r²SCAN run on Ga2Al6N7P in P3m1, Ga-site Zn (ZnGa) (next to 1 N), doped with 25% zinc finished: near-Fermi-level density of states (DOS, window half-width ≈ 0.4 eV) = 0.047 states/eV per atom
r²SCAN run on Ru2Rh2Co5 in Imm2 finished: near-Fermi-level density of states (DOS, window half-width ≈ 0.4 eV) = 1.085 states/eV per atom, spin polarization ratio near the Fermi energy = -21.84 %, highest spin magnetic moment among all atomic sites = 2.014 μ_B, enthalpy of mixing ΔH_mix from the I4/mmm end members Rh4Co5 and Ru4Co5 = 16.76 meV/atom
SG4 run on Au3In4Sn2 in P3m1, Sb substituting for Sn (site 1 of 2), 1 in 8 finished: near-Fermi-level density of states (DOS, window half-width ≈ 0.4 eV) = 0.350 states/eV per atom
PBEsol run on Ag2V3S6Te in P-62m, S-site N (N_S) (4-fold site), doped with 5.56% nitrogen finished: near-Fermi-level density of states (DOS, window half-width ≈ 0.4 eV) = 0.392 states/eV per atom
HISS run on Ti2PdSi2 in P4/mbm finished: near-Fermi-level density of states (DOS, window half-width ≈ 0.4 eV) = 0.339 states/eV per atom
PBEsol run on Cu3BiSe4 in Pmn21 finished: near-Fermi-level density of states (DOS, window half-width ≈ 0.4 eV) = 0.610 states/eV per atom
WC run on MoAl4 in Cm finished: near-Fermi-level density of states (DOS, window half-width ≈ 0.4 eV) = 0.361 states/eV per atom
r²SCAN run on NiZn6 in Cmcm, neutral Zn vacancy defect (VZn) (next to 2 Ni and 9 Zn), 28-site supercell finished: near-Fermi-level density of states (DOS, window half-width ≈ 0.4 eV) = 0.298 states/eV per atom
HSE06 run on LaAgZn2 in Fm-3m, Zn-site Al (AlZn), substitution level 1/16 finished: near-Fermi-level density of states (DOS, window half-width ≈ 0.4 eV) = 0.374 states/eV per atom
SG4 run on Sc4C2F in R-3m, neutral F self-interstitial (F_i), 28-site supercell (remark: doubtful: the cells may differ in a second way, such as a distortion that only some of them made, so their differences needn't come from the stated change) finished: near-Fermi-level density of states (DOS, window half-width ≈ 0.4 eV) = 0.441 states/eV per atom
r2SCAN+D3(BJ) run on HfZr2TaSe8 in C2/m, neutral Se vacancy defect (VSe) (site 1 of 4), 24-site supercell finished: near-Fermi-level density of states (DOS, window half-width ≈ 0.4 eV) = 0.308 states/eV per atom
HSE12 run on CrSi2-type NbGe2, Nb-site W (WNb), substitution level 1/9 finished: near-Fermi-level density of states (DOS, window half-width ≈ 0.4 eV) = 0.250 states/eV per atom
r²SCAN run on Y2Pd3CuGa4 in P-4m2 finished: near-Fermi-level density of states (DOS, window half-width ≈ 0.4 eV) = 0.524 states/eV per atom
OFR2 run on GdAuCu4 in F-43m finished: near-Fermi-level density of states (DOS, window half-width ≈ 0.4 eV) = 0.487 states/eV per atom, spin polarization ratio near the Fermi energy = -8.55 %, highest spin magnetic moment among all atomic sites = 6.689 μ_B
r²SCAN run on Au3SnSb2 in I4/mmm, Bi substituting for Sn, 1 in 5 finished: near-Fermi-level density of states (DOS, window half-width ≈ 0.4 eV) = 0.402 states/eV per atom
r²SCAN run on La2Pd4AuSb3 in C222, Cu substituting for Pd (site 2 of 3), 1 in 12 finished: near-Fermi-level density of states (DOS, window half-width ≈ 0.4 eV) = 0.398 states/eV per atom
r2SCAN+SOC run on WCo2Ni in P4/mmm (remark: doubtful: the average over energy may be far from the value at the Fermi level itself, and can even change the other way) finished: near-Fermi-level density of states (DOS, window half-width ≈ 0.4 eV) = 0.803 states/eV per atom
HISS run on Hf4InGaN2 in P-6m2 finished: near-Fermi-level density of states (DOS, window half-width ≈ 0.4 eV) = 0.266 states/eV per atom
TASK run on Mn2IrCo2AuAl2 in P-4m2 finished: near-Fermi-level density of states (DOS, window half-width ≈ 0.4 eV) = 0.335 states/eV per atom, spin polarization ratio near the Fermi energy = 4.56 %, highest spin magnetic moment among all atomic sites = 3.849 μ_B
optB88-vdW run on CrPt5As in P4/mmm, neutral Pt vacancy defect (VPt) (12-fold site), 28-site supercell finished: near-Fermi-level density of states (DOS, window half-width ≈ 0.4 eV) = 0.781 states/eV per atom, spin polarization ratio near the Fermi energy = 61.55 %, net magnetic moment of the simulation cell (spin only) = 12.3 μ_B, highest spin magnetic moment among all atomic sites = 2.855 μ_B
r²SCAN run on Y2BiO2 in I4/mmm, Bi-site Cr (CrBi), substitution level 1/5 (remark: doubtful: the average over energy may be far from the value at the Fermi level itself, and can even change the other way) finished: near-Fermi-level density of states (DOS, window half-width ≈ 0.4 eV) = 0.104 states/eV per atom, spin polarization ratio near the Fermi energy = 59.22 %
r2SCAN-L run on TiV5Pd2 in P-4m2, Ta substituting for Ti, 1 in 4 finished: near-Fermi-level density of states (DOS, window half-width ≈ 0.4 eV) = 1.238 states/eV per atom
rev-vdW-DF2 run on LaScAl2 in Fm-3m, neutral La on the Al site (LaAl), 64-site supercell finished: near-Fermi-level density of states (DOS, window half-width ≈ 0.4 eV) = 0.563 states/eV per atom
HSE06 run on TiIr2Ga in I4/mmm, neutral Ir-on-Ga antisite, 32-atom cell finished: near-Fermi-level density of states (DOS, window half-width ≈ 0.4 eV) = 0.254 states/eV per atom